| crystal | space group | functional | result | measured |
|---|---|---|---|---|
| BaGa2SnSe6 | C2/c | r2SCAN+rVV10 | D_calc 5.29 g/cm^3; ΔE vs. competing phases 91 meV/atom; energy of cohesion 3.73 eV atom⁻¹ | BaGa2SnSe6 (trigonal, R3): density = 5.253 g/cm³ (153 K, calculated from X-ray cell) |
| KHg2InO4 | P2/m | DFT-r2SCAN | volume 17.9 A^3/atom | - |